With r2SCAN, we obtain for Ar_i in cubic hafnium nitride (Fm-3m) (most stable site, Ar takes a site of N and pushes that atom out, Ar next to 4 N and 6 Hf, host N displaced off the lattice sites) a shortest Ar-N distance of 2.30 Å, a shortest Ar-Hf distance of 2.34 Å and a distance of Ar from the nearest ideal N site (a vacated one) of 0.60 Å.